Computed values

According to r2SCAN, Pd on Cd's site in zinc-blende CdS in F-43m has a shortest Pd–S separation, defect charge 0 of 2.42 angstrom, a Pd dopant offset from the lattice site at q = 0 of 0.16 angstrom, a shortest Pd–S separation, defect charge -1 of 2.41 angstrom and a Pd dopant offset from the lattice site at q = -1 of 0.01 angstrom.